First-principles data

Within HSE06 on r²SCAN geometries, an O atom (bonded to 2 In and 2 Ga at 2.11 to 2.21 Å) in amorphous indium gallium oxide with an atomic In:Ga ratio of 2:1 (defect-free, quenched sample 6) (remark: such values missed their lab check; a learned potential made the glass) is found to have a C_Q (e²qQ/h) of ¹⁷O of -2.95 MHz.

Within RPBE//rev-vdW-DF2, Ir(CH2CHCHCH2)Cp adsorbed on Ir(211) precovered with 5.5 H per nm² (1.82 nm² cell) (remark: the same calculation in rev-vdW-DF2 missed its lab check on clean surfaces) is found to have a formation energy (against Ir(CH2CHCHCH2)Cp(g)) of -1.19 eV and a weakening of adsorption relative to the clean surface (positive if weaker) of 0.65 eV.

Within r²SCAN+rVV10//rev-vdW-DF2, the surface step CoH(PF3)4(ads) → CoH(PF3)3(ads) + PF3(ads) on Co/Si-terminated CoSi(100) with a preadsorbed CH3 coverage of 5.1 nm⁻² (1.56 nm² cell) (remark: the same calculation in rev-vdW-DF2 missed its lab check on clean surfaces' barriers; only an estimate, as no saddle converged; the slab's lower magnetic state isn't used; the clean surface's value is doubtful) is found to have a coverage-induced shift of the transition-state energy from its clean-surface value, both relative to the gas phase of 1.45 eV.

Within LAK on r²SCAN geometries, an O atom (bonded to 3 In and 1 Zn; 3.27 Å from the defect) at an O vacancy with one H 3.4 Å away (charge -1; as H on metal; the missing O was bonded to 1 In, 1 Ga and 2 Zn; the metals nearest to the vacant site are In at 1.4 Å, In at 2.1 Å, In at 2.1 Å, Zn at 3.0 Å and Ga at 3.4 Å) in a-InGaZnO (In:Ga:Zn = 4:2:3) (remark: such values missed their lab check; a learned potential made the glass; metals trap two of the electrons, and in HSE06 such forms are almost never as stable as charge +1) is found to have a C_Q (e²qQ/h) of ¹⁷O of -2.41 MHz.

An In atom (with a share of the trapped electrons; neighbours O at 2.03, 2.13 and 2.16 Å; nearest metal Ga at 2.59 Å; 4.21 Å from the defect) at interstitial H (charge -1; as a hydroxyl; nearest metals Ga at 2.5 Å, Zn at 2.5 Å, Ga at 2.5 Å, Ga at 2.5 Å and Ga at 2.7 Å) in a-InGaZnO (In:Ga:Zn = 1:4:1) was studied in r²SCAN (remark: not checked against measurements; a learned potential made the glass; metals trap two of the electrons, and in HSE06 such forms are almost never as stable as charge +1; includes a lasting rearrangement of the glass; without the cell's charged background, about 0.2 eV higher per unit of positive charge; with the core hole its sign may differ), where its ΔEB(In 1s, initial state) with respect to the pristine-film In average equals 0.19 eV and its initial-state chemical shift of the In 1s XPS binding energy from the same atom's defect-free value equals 0.49 eV.

The zirconium-silicon pair (Zr_{Al}–Si_{Al}) in 2H-AlN (charge +1, spin 1/2, about C1 symmetry, nucleus: Al with 4 N at 1.86 to 1.95 Å, 3.27 Å from the atom with the most spin) was studied in HSE, where its ∫(ρ↑ − ρ↓) dV over the atom's Voronoi cell equals 0.012 electrons, its s-orbital spin population in the atom's PAW sphere equals 0.001 electrons, its p-orbital spin population in the atom's PAW sphere equals 0.003 electrons and its d-projected spin magnetization within the atom's PAW sphere equals 0.002 electrons.

Within r²SCAN+rVV10, Br-substituted anatase TiO2(001), with 5.5 O/nm² of the initially bare surface replaced by 2 Br per O (1.28 nm² cell) (remark: a rebuilt layer, which a real surface needn't reach; the starting surface has a lower form) is found to have a q_Br from Bader charge analysis, averaged over added Br with 1 Ti in the first coordination shell of -0.48 e and a d_Br-Ti (avg.), added Br bound to 1 Ti of 2.344 Å.

Within DD-PBE0 on HSE06 geometries, As on N's site next to Mn on Ga's site in wurtzite GaN in P63mc (charge -1, spin 5/2, about C3v symmetry, nucleus: Ga with 4 N at 1.96 to 1.98 Å, 5.66 Å from the atom with the most spin) is found to have a CQ(⁶⁹Ga) of 9.41 MHz and a ∫(ρ↑ − ρ↓) dV over the atom's Voronoi cell of 0.005 electrons.